Computed values

EAM (force field) run on Ti2CuAl2 [R3m], -2% uniaxial strain along [0001] finished: energy relative to the unstrained cell = 2.195 meV/atom, uniaxial stress, positive in tension = -2.177 GPa
optB88-vdW run on Sr2SnH8 [C2/m] (remark: doubtful: it includes the strain energy of another functional's geometry) finished: formation energy = -0.28 eV/atom
r2SCAN+rVV10 run on NbW2Mo4 [C2/m, monoclinic], under 12 GPa pressure finished: density of states within about 0.2 eV of the Fermi level = 0.442 states/eV per atom
rev-vdW-DF2 run on IrHgS4 [P2/m, monoclinic] (remark: doubtful: it includes the strain energy of another functional's geometry) finished: formation energy = -0.30 eV/atom
DFT-HSE06 run on Gd2C [R-3m, rhombohedral], ε = -3% along [0001], all other strain components zero finished: density of states within about 0.2 eV of the Fermi level = 0.311 states/eV per atom, spin polarisation near the Fermi level = 3.47 %, largest spin moment on one atom = 7.184 μB, energy relative to the unstrained cell = 4.436 meV/atom, uniaxial stress, positive in tension = -2.299 GPa
DFT-PBEsol run on Fe3Cu [Pm-3m, cubic] finished: lowest optical phonon at the zone centre (negative if imaginary) = 214.6 cm⁻¹
PET-OMAD-S (machine-learned potential) run on Cd3Mg2S3Te2 [I-4m2, tetragonal] finished: formation energy = -0.74 eV/atom
ωB97X run on BaPbMnO4 [I4mm, tetragonal] finished: magnetic moment = 0.00 μB/atom
DFT-HSE06 run on K2NaYCl6 [R-3, rhombohedral] finished: lattice constant a = 7.517 Å, lattice constant c = 18.20 Å, density = 2.253 g/cm³, mean distance to the nearest neighbour = 2.753 Å, shortest distance from Na to its first shell of neighbours = 2.814 Å, longest distance from Na to its first shell of neighbours = 2.814 Å
MACE-MPA-0 (machine-learned potential) run on Pd7Ge4 [Imm2, orthorhombic] finished: volume = 15.9 Å³/atom
DFT-HSE06 run on InGeP [P63mc, hexagonal], (11-20) biaxial strain, ε = -4.5% finished: theoretical band gap = 0.00 eV
N12 run on MgSe [R3m] finished: theoretical band gap = 2.72 eV [experiment: MgSe (zinc blende, F-43m): band gap 4.05 eV (300 K)]
GFN1-xTB (tight binding) run on Pd7Cd [Fm-3m, cubic] finished: bulk modulus = 123 GPa
SOGGA run on ZrTaS2Te2 [P3m1, trigonal], ε = -3.6% along [1-100], all other strain components zero finished: theoretical band gap = 0.00 eV
rSCAN run on pyrite-type MgSe2 finished: hole mass (harmonic mean over directions) = 0.754 m_e
HSE12s run on YCo2B2 [I4/mmm, tetragonal] finished: density of states within about 0.2 eV of the Fermi level = 0.247 states/eV per atom
DFT-PBEsol run on MnCo2Pd9 [P4/mmm, tetragonal] finished: density of states within about 0.4 eV of the Fermi level = 1.236 states/eV per atom, spin polarisation near the Fermi level = -43.65 %, shear modulus (Hill average) = 75.53 GPa, Young's modulus (Hill average) = 200.9 GPa, elastic constant C11 = 255.6 GPa, elastic constant C12 = 171.1 GPa
DFT-r2SCAN run on YV2Ru3 [P4/mmm], on the lattice of YNb2Ru3 finished: theoretical band gap = 0.00 eV
PET-OMat-S (machine-learned potential) run on LuAuSnS3 [Cmcm] finished: shear modulus (Hill average) = 18.08 GPa, Young's modulus (Hill average) = 47.56 GPa, Poisson's ratio (Hill average) = 0.315, longitudinal speed of sound in a polycrystal = 3.163 km/s, transverse speed of sound in a polycrystal = 1.643 km/s, elastic Debye temperature = 189.1 K
rev-vdW-DF2 run on TaSn2PtS8 [P2/m] (remark: doubtful: the average over energy may be far from the value at the Fermi level itself, and can even change the other way) finished: density of states within about 0.4 eV of the Fermi level = 0.247 states/eV per atom
MACE-MPA-0 (machine-learned potential) run on Ti2Fe2Rh2AlGa [P-4m2] finished: elastic constant C44 = 105.6 GPa, Poisson's ratio (Hill average) = 0.296, longitudinal speed of sound in a polycrystal = 6.327 km/s, transverse speed of sound in a polycrystal = 3.404 km/s, elastic Debye temperature = 477.2 K
PET-OMat-S (machine-learned potential) run on HfTa3Mo4 [P4/mmm, tetragonal] finished: shear modulus (Hill average) = 48.60 GPa, Young's modulus (Hill average) = 135.1 GPa, elastic constant C11 = 265.2 GPa, elastic constant C12 = 195.9 GPa, elastic constant C13 = 150.0 GPa, elastic constant C33 = 307.5 GPa
PBEsol+DMFT run on Ti3InN [Pm-3m] finished: largest lasting moment of a d shell in the paramagnet = 0.264 μB, largest instantaneous moment of a d shell = 1.623 μB, mass enhancement of the quasiparticles = 1.342
DFT-PBEsol run on Tl2ZnF4 [I4/mmm, tetragonal] finished: onset of strong absorption (10 per μm) = 3.747 eV, reflectance at 589 nm = 12.27 %, refractive index at 589 nm = 2.078, extinction coefficient at 589 nm = 0.000, refractive index at 193 nm = 1.962, extinction coefficient at 193 nm = 1.121
DFT-PBEsol run on Sr3CuRuO6 [C2/c, monoclinic] finished: density = 5.862 g/cm³, mean distance to the nearest neighbour = 2.119 Å, lattice constant a = 9.250 Å, lattice constant b = 9.633 Å, lattice constant c = 6.661 Å, β of the conventional cell = 92.03 °
AM05 run on RuCo3GeSi3 [R3, rhombohedral] finished: density of states within about 0.2 eV of the Fermi level = 0.794 states/eV per atom
G0W0+BSE run on C3H12TlN [R3m, rhombohedral], under 3 GPa pressure finished: binding energy of the lowest direct exciton = 1.257 eV, energy of the lowest bright exciton = 5.315 eV, refractive index at 589 nm with excitons = 1.835
rMS-RPBEl run on Ta2NbB6 [R-3m, rhombohedral] finished: formation energy = -0.67 eV/atom
MACE-MPA-0 (machine-learned potential) run on Y6IrO12 [R-3, rhombohedral], uniaxial [0001] strain of +4.5% finished: volume = 14.2 Å³/atom
mBJ run on Mg2Hg3ZnS6 [P3m1, trigonal] finished: theoretical smallest direct gap = 1.570 eV
DFT-r2SCAN run on Sr2GeO4 [P21/c] finished: theoretical band gap = 4.43 eV
DFT-r2SCAN run on LiCu2AgZrSe4 [P-42m, tetragonal] finished: volume = 23.1 Å³/atom